Computed values

DFT (r2SCAN) run on TiSi2 (space group No. 70), C54, axes ordered b < a < c, [100] uniaxial compression, transverse and shear stresses relaxed finished: separation r(Si–Si) of the neighboring atoms pulled apart most under compression to 10% strain = 2.523 Å
DFT (r2SCAN) run on NbSi2 (space group No. 180), C40 phase, pure shear stress on the (0001) plane in the [01-10] direction finished: bond length d of the most stretched Si–Si pair at a shear strain of 22.8% = 2.896 Å, bond length d of the most stretched Si–Si pair at a shear strain of 24.5% = 2.970 Å